Simulation summary

Compound & Symmetry & Case & Functional & Result \\
\hline
CoAg (11$\bar{2}$0) surface & P$\bar{6}$m2 & thickness t = 6.8 Å & RPBE & total magnetic moment per atom 0.87 μ_B/atom \\
CuAlSSe & Cm & Sb incorporated on the Se sublattice, biaxially strained by -2.25% in the ordered crystal's own (11$\bar{2}$0) plane, 1 out of 9 & r2SCAN+D3(BJ) & theoretical largest spacing between adjacent energy levels near the Fermi level 0.756 eV; theoretical HOMO-LUMO gap 0.000 eV \\
ordered Hf$_{0.6}$Zr$_{0.4}$Se$_{2}$ & P$\bar{3}$m1 & neutral interstitial H atom, 45-atom supercell & LDA & theoretical HOMO-LUMO gap 0.000 eV \\
SnPbZrTiO$_{6}$ & Pmm2 & - & SevenNet-l3i5 (machine-learned potential) & highest zone-center phonon frequency of the computed cell 772.4 1/cm \\